DFT results

## Cu2GaAl3 in P-4m2, neutral vacancy on the Al sublattice (V(Al)) (site 2 of 3), 48-site supercell
SOGGA results
DOS near E_F (about ±0.4 eV): 0.337 states/eV per atom